compound	symmetry	functional	remark	orientationally averaged effective hole mass (harmonic average) [mₑ]
Sr3CaPb2Ti2O12	P-4	DFT-PBE	doubtful	3.048